Calculated properties

Formula & Case & Theory & Remark & Initial-state Zn 1s binding-energy shift (relative to its element's mean in the defect-free film) [eV] & Initial-state Zn 1s binding-energy shift (relative to the same atom without the defect) [eV] \\
\hline
InGaZnO$_4$ (amorphous, low density, 5.53 g/cm³) & Zn atom (bonded to 4 O; 3.76 Å from the defect) at an O vacancy (charge 0; the missing O was bonded to 3 In and 1 Zn; nearest metals In at 1.7 Å, Zn at 2.0 Å, In at 2.5 Å, In at 2.9 Å and In at 2.9 Å) & DFT-r2SCAN & not checked against measurements; a learned potential made the glass; with the core hole its sign may differ & 0.09 & -0.13 \\